DFT results

lanthanum vanadate [I4<sub>1</sub>/a, No. 88], (001) surface, 5.9 Å film / DFT-HSE06 / electron affinity: 2.84 eV
VRb<sub>2</sub>Cl<sub>4</sub>Br<sub>2</sub> [I4/mmm, No. 139], (101) surface, 11.5 Å film / mBEEF / electron affinity: 5.75 eV